When a B–Sc defect pair (B<sub>Al</sub>–Sc<sub>Al</sub>) in AlN (charge +1, spin 1/2, about Cs symmetry, nucleus: Al with 4 N at 1.86 to 1.89 Å, 1.89 Å from the atom with the most spin, mean of 2 alike) is calculated with PBEsol on HSE06 geometries, the ²⁷Al quadrupolar coupling constant is -4.03 MHz and the spin-up minus spin-down electron count in the atom's Voronoi cell is 0.002 electrons.

When the Ni interstitial in α-Al<sub>2</sub>O<sub>3</sub> (charge +3, spin 1/2, about Ci symmetry, nucleus: Al with 6 O at 1.80 to 1.98 Å and 1 Ni at 2.28 Å, 2.28 Å from the atom with the most spin, mean of 2 alike) is calculated with r2SCAN on HSE06 geometries, the ²⁷Al quadrupolar coupling constant is -1.14 MHz and the spin-up minus spin-down electron count in the atom's Voronoi cell is -0.002 electrons.